DFT results

Compound  Space group  System  Functional  Remark  Result
ordered Sn₀.₅Ge₀.₅STe₀.₂₅Se₀.₇₅  -  sheet, in-plane strain: +1.6%, biaxial  DFT-PBEsol  doubtful: the k-mesh, or the interpolation on it, may be too coarse  shortest distance from Ge to its first shell of neighbours 2.475 Å
Mn3Se2  P4mm  -  DFT-PBEsol  -  density of states within about 0.2 eV of the Fermi level 0.764 states/eV per atom; spin polarisation near the Fermi level -30.06 %; largest spin moment on one atom 2.490 μB